DFT results

We ran r2SCAN+rVV10 on the band of the torsion of SiH bonded to Si (mixed with the bend of H bonded to two Si; one mode per cell) at the reacting site after the step SiH2Cl* → SiH* + HCl(g) (at two bonded surface atoms (Si-SiH2Cl and Si-H)) on otherwise H-passivated (110) surface of Si (simulation cell of 1.3 nm²) (remark: not checked against measurements; the product may have lower forms) and found that its infrared intensity per cell for polarization perpendicular to the surface is 1.2 km/mol.
We ran PBEsol on the band of the bend of OH bonded to two Hf (the 2nd highest in wavenumber of 4 such; one mode per cell) at the reacting site after the step O-H* + SiCl4 → O-SiCl3* + HCl on hydroxylated m-HfO2(-111) surface (OH coverage: 2.3 nm⁻² terminal, 2.3 nm⁻² bridging) (simulation cell of 1.3 nm²) (remark: not checked against measurements; the product may have lower forms; rough, from few k-points) and found that its absolute IR intensity A per cell (E ∥ surface, both directions summed) is 130 km/mol.
We ran PBEsol on the band of the B-O stretch of O bonded to B and Si (one mode per cell) at the reacting site after the step O-H* + BCl3 → O-BCl2* + HCl on (101) surface of α-cristobalite SiO2 with 4.9 Q³ silanols/nm² (simulation cell of 1.6 nm²) (remark: not checked against measurements; the product may have lower forms; rough, from few k-points) and found that its absolute IR intensity A per cell (E ∥ surface, both directions summed) is 93 km/mol.
When the band of the antisymmetric Si-C stretch of CH3 bonded to Si (mixed with the rock of CH3 bonded to Si; the lower in wavenumber of 2 such; one mode per cell) at the reacting site after the step N-H* + SiMe3(NMe2) → N-SiMe2(NMe2)* + CH4 on β-Si3N4(0001) with 6.0 NH2 and 6.0 NH per nm² (1.5 nm² cell) is calculated with r2SCAN+rVV10 (remark: not checked against measurements; the product may have lower forms), the infrared intensity per cell for polarization perpendicular to the surface is 0.0 km/mol.